DFT results

The reaction In-O + H2S → In-SH + H-O of one molecule with one In-O bond in amorphous InGaZnO4 (at one 2.23 Å bond picked for a low transition state, with the attacked In bonded to 6 O, and the leaving O to 1 Ga, 2 Zn and 1 In at angles of 95°, 123° and 126° to the bond, in the product) was studied in r²SCAN+rVV10 (remark: a learned potential made the glass; other bonds change too; the molecule falls apart with no barrier), where its atoms-in-molecules (AIM) charge on the In undergoing attack equals 1.86 e, its net Bader charge on the departing O equals -1.27 e, its atoms-in-molecules (AIM) net charge of the molecule's sulfur equals -0.46 e and its Bader charge q(H) of the transferred atom equals 0.61 e.